Simulation summary

1. wurtzite AlN in P63mc, Mg on Al's site next to a vacancy of N, charge +1, spin 1/2, about Cs symmetry, nucleus: Al with 4 N at 1.87 to 1.92 Å, 2.98 Å from the atom with the most spin, mean of 2 alike: HSE (remark: the isotropic part lacks core polarization) isotropic ²⁷Al hyperfine coupling a 6.82 MHz, axial ²⁷Al hyperfine coupling b (A∥ = a + 2b) 0.56 MHz